First-principles data

With PET-MAD-S 1.6 (machine-learned potential), we obtain for TiW4 (space group I4/m) a wavenumber of the lowest-lying optical phonon at the Brillouin zone centre (negative if imaginary) of 137.7 cm⁻¹.

Calculations on ordered Hg0.6Zn0.4Te (space group I-4m2) with DFT (PBEsol) yield a wavenumber of the lowest-lying optical phonon at the Brillouin zone centre (negative if imaginary) of 20.11 cm⁻¹.

Calculations on ordered Mg0.25Cd0.5Zn0.25Se (space group P3m1) with SevenNet-l3i5 (machine-learned potential) yield a wavenumber of the lowest-lying optical phonon at the Brillouin zone centre (negative if imaginary) of 30.81 cm⁻¹.

With DFT (PBEsol), we obtain for FrNa2SbS4 (space group I-42m) a wavenumber of the lowest-lying optical phonon at the Brillouin zone centre (negative if imaginary) of 42.91 cm⁻¹.

Calculations on Zr4PtAg (space group P4/mmm) with PET-MAD-S 1.6 (machine-learned potential) yield a wavenumber of the lowest-lying optical phonon at the Brillouin zone centre (negative if imaginary) of 71.17 cm⁻¹.

Calculations on Hf2RuPdBi2 (space group I-42d) with DFT (PBEsol) yield a wavenumber of the lowest-lying optical phonon at the Brillouin zone centre (negative if imaginary) of 78.10 cm⁻¹.

Calculations on Pb5CdS6 (space group C2/m) with DFT-LDA yield a wavenumber of the lowest-lying optical phonon at the Brillouin zone centre (negative if imaginary) of 55.05 cm⁻¹.

Calculations on ScIn2N3 (space group P3m1) with PET-MAD-S 1.6 (machine-learned potential) yield a wavenumber of the lowest-lying optical phonon at the Brillouin zone centre (negative if imaginary) of 74.23 cm⁻¹.

Calculations on Rh4Zn3Sb (space group I4/mmm) with DFT (PBEsol) yield a wavenumber of the lowest-lying optical phonon at the Brillouin zone centre (negative if imaginary) of 115.2 cm⁻¹.

Calculations on NbVMo3 (space group Cmcm) with DFT (PBEsol) yield a wavenumber of the lowest-lying optical phonon at the Brillouin zone centre (negative if imaginary) of 111.7 cm⁻¹.

Calculations on TiPtGe2 (space group Pmc21) with PET-OMat-S (machine-learned potential) yield a wavenumber of the lowest-lying optical phonon at the Brillouin zone centre (negative if imaginary) of 71.22 cm⁻¹.

With DFT (PBEsol), we obtain for InGa2As2Sb (space group Cm) a wavenumber of the lowest-lying optical phonon at the Brillouin zone centre (negative if imaginary) of 53.04 cm⁻¹.

Calculations on CaCuBi (space group P-62m) with DFT (PBEsol) yield a wavenumber of the lowest-lying optical phonon at the Brillouin zone centre (negative if imaginary) of 43.60 cm⁻¹.

With DFT (PBEsol), we obtain for MoPAs (space group C2/m) a wavenumber of the lowest-lying optical phonon at the Brillouin zone centre (negative if imaginary) of 150.0 cm⁻¹.

With DFT (PBEsol), we obtain for Mg3Y3Zn2Al (space group P-62m) a wavenumber of the lowest-lying optical phonon at the Brillouin zone centre (negative if imaginary) of 96.09 cm⁻¹.

With DFT (PBEsol), we obtain for CaZnGa3 (space group I4mm) a wavenumber of the lowest-lying optical phonon at the Brillouin zone centre (negative if imaginary) of 74.37 cm⁻¹.

With DFT (PBEsol), we obtain for TiNi2Si2 (space group P4/nmm) a wavenumber of the lowest-lying optical phonon at the Brillouin zone centre (negative if imaginary) of 99.89 cm⁻¹.

Calculations on CoPt4Cu5 (space group P-1) with MACE-MPA-0 (machine-learned potential) yield a wavenumber of the lowest-lying optical phonon at the Brillouin zone centre (negative if imaginary) of 71.62 cm⁻¹.

Calculations on Ag7Cu3 (space group P4/mmm) with DFT (PBEsol) yield a wavenumber of the lowest-lying optical phonon at the Brillouin zone centre (negative if imaginary) of 43.15 cm⁻¹.

Calculations on Mg6PtAg2 (space group P-3m1) with DFT (PBEsol) yield a wavenumber of the lowest-lying optical phonon at the Brillouin zone centre (negative if imaginary) of 39.78 cm⁻¹.

With DFT (PBEsol), we obtain for Hf4NiSi (space group P4/mcc) a wavenumber of the lowest-lying optical phonon at the Brillouin zone centre (negative if imaginary) of 84.73 cm⁻¹.

Calculations on Pt2ZnGa2 (space group P4/mbm) with PET-OMat-S (machine-learned potential) yield a wavenumber of the lowest-lying optical phonon at the Brillouin zone centre (negative if imaginary) of 54.12 cm⁻¹.

With MACE-MPA-0 (machine-learned potential), we obtain for NiAg2Zn5 (space group I4/mmm) (remark: doubtful: it relaxed to a cell whose proportions differ from the given one's by over 8%) a wavenumber of the lowest-lying optical phonon at the Brillouin zone centre (negative if imaginary) of 67.72 cm⁻¹.

With DFT (PBEsol), we obtain for ZrInSn (space group Cmcm) a wavenumber of the lowest-lying optical phonon at the Brillouin zone centre (negative if imaginary) of 66.39 cm⁻¹.

With DFT (PBEsol), we obtain for YAlC (space group Cmcm) a wavenumber of the lowest-lying optical phonon at the Brillouin zone centre (negative if imaginary) of 158.6 cm⁻¹.

With MACE-MPA-0 (machine-learned potential), we obtain for Cu2Ge3O8 (space group C2/m) (remark: not the ground state) a wavenumber of the lowest-lying optical phonon at the Brillouin zone centre (negative if imaginary) of 96.80 cm⁻¹.

Calculations on Hf3Co2Au3 (space group P-62m) with DFT (PBEsol) yield a wavenumber of the lowest-lying optical phonon at the Brillouin zone centre (negative if imaginary) of 74.78 cm⁻¹.

With DFT (PBEsol), we obtain for SrMn2F6 (space group C2/m) (remark: not the ground state) a wavenumber of the lowest-lying optical phonon at the Brillouin zone centre (negative if imaginary) of 65.30 cm⁻¹.

With DFT (PBEsol), we obtain for Ti2FeIn (space group P4/mmm) a wavenumber of the lowest-lying optical phonon at the Brillouin zone centre (negative if imaginary) of 92.90 cm⁻¹.

Calculations on W2IrPt (space group P4/mmm) with PET-OMat-S (machine-learned potential) yield a wavenumber of the lowest-lying optical phonon at the Brillouin zone centre (negative if imaginary) of 91.23 cm⁻¹.

With MACE-MPA-0 (machine-learned potential), we obtain for NbPt3Al2 (space group P4/mmm) a wavenumber of the lowest-lying optical phonon at the Brillouin zone centre (negative if imaginary) of 51.61 cm⁻¹.

Calculations on SrAuP (space group Cmc21) with DFT (PBEsol) yield a wavenumber of the lowest-lying optical phonon at the Brillouin zone centre (negative if imaginary) of 34.10 cm⁻¹.